Simulation summary

compound	system	theory	remark	¹¹⁵In NQCC (C_Q) [MHz]
low-density a-InGaZnO4 model with ρ = 5.53 g·cm⁻³	In atom (bonded to 5 O; to 6 O without the defect; 2.30 Å from the defect) at an O vacancy (charge 0; the missing O was bonded to 3 In; nearest metals In at 1.8 Å, In at 2.3 Å, In at 2.3 Å, Ga at 3.6 Å and Zn at 3.6 Å)	HSE06 on r2SCAN geometries	such values missed their lab check, which had only other elements; a learned potential made the glass	-255